Computed values

We ran LAK on orthorhombic Co<sub>5</sub>NiP<sub>3</sub> [Amm2, no. 38] (remark: doubtful: it includes the strain energy of another functional's geometry) and found that its energy relative to the composition-weighted average of Ni<sub>2</sub>P and Co<sub>2</sub>P in their P-62m forms is 2.954 meV/atom.